Calculated properties

Within HSE06 ΔSCF on r2SCAN geometries, the silver-gallium pair (AgZn–GaZn) in wurtzite zinc oxide [No. 186] (charge 0, atom: Ga with 4 O at 1.82 to 1.88 Å, part of the defect) (remark: such values missed their lab check, which had only other elements) is found to have a Ga 2p core-level binding energy shift relative to substitutional Ga on the Zn site in charge state +1 of -0.56 eV.
The phosphorus-titanium pair (PSi–TiHf) in hafnon (hafnium silicate) (charge -2, spin 1/2, about C1 symmetry, nucleus: O with 1 Si at 1.62 Å, 1 Ti at 2.05 Å and 1 Hf at 2.21 Å, 2.05 Å from the atom with the most spin) was studied in HSE06, where its isotropic part of the ¹⁷O hyperfine tensor equals 6.05 MHz, its electron–nuclear dipolar coupling constant T for ¹⁷O (A∥ = A_iso + 2T) equals -1.28 MHz, its integrated spin magnetization in the atom's Voronoi volume equals 0.015 electrons, its spin-up minus spin-down s occupation in the atom's PAW sphere equals -0.001 electrons and its PAW-sphere p spin population of the atom equals -0.001 electrons.
an isolated Mo adatom on Cu(111) covered with 0.25 ML of I was studied in r2SCAN+rVV10 in VASP (remark: not checked against measurements; the adatom is only metastable, as it can enter the surface; the adatom is metastable, as it's lower once it enters or rearranges the surface; it may sink or react before it hops; the added element's arrangement is assumed), where its adatom migration barrier for hopping in the most favourable direction equals 0.112 eV.
a 3-atom Bi cluster on bare InP(110) (lowest heaped or upright form) was studied in r2SCAN+rVV10, where its minimum intra-cluster Bi-Bi bond length equals 2.85 Å, its nearest-neighbour distance to surface P equals 2.58 Å, its cluster charge by Bader (QTAIM) partitioning equals 0.18 e, its total Hirshfeld spin moment of the cluster equals 0.6 μB and its cluster–support adhesion energy, E_adh (gas-phase cluster fixed in the adsorbed geometry as reference, positive for binding) equals 3.01 eV.